Simulation summary

According to r2SCAN, Lu15AgBi16O48 (P1) has a net magnetization of 0.0 Bohr magnetons per atom.

At the r2SCAN level, Nb2CoAl3 (Cmcm) shows a mean formation energy of a set of vacancies of 2.51 eV.

At the r²SCAN+rVV10 level, TlBi2Te4 (R-3m) shows a modulus of rigidity of 6 GPa and a Young's modulus of 17 GPa.

According to r²SCAN+U+rVV10, Tl2TiF6 (thallium titanium fluoride) (P-3m1) has a density ρ of 6.75 g/cm³ and an E_hull (compound itself excluded from the hull) of -46 meV per atom.

At the r2SCAN level, Rh2CuGa4 intermetallic (R3m) (no spin) shows a formation energy from the elements of -0.5 eV atom⁻¹.

At the HSE06 level, K4Mo2O9 (P1) shows a volume per atom of 18 Å3/atom.

At the r2SCAN level, TiV2Tc2 intermetallic (R-3m) shows a density ρ of 8.17 g/cm³, an E_hull (compound itself excluded from the hull) of 53 meV per atom, a cohesive energy per atom of 5.74 eV atom⁻¹ and a D(EF) of 0.54 per eV per atom.

According to r2SCAN, Au8Ge5P11 (P1) has a volume per atom of 20 Å3/atom.

At the r2SCAN level, MnTa3O6 (manganese tantalum oxide) (P6322) shows an incompressibility of 145 GPa.

At the r2SCAN level, Pd5AlSi (palladium aluminum silicide) (P4/mmm) shows a computed energy band gap of 0.0 eV.

According to r²SCAN+rVV10, Al2Hg3Li2Mg2S9 (Cm) has an incompressibility of 54 GPa.

At the r2SCAN level, the O interstitial (O_{i}) in A15 Nb3Sb shows a relaxation volume Ω_rel of an interstitial oxygen atom of 11.5 Å³.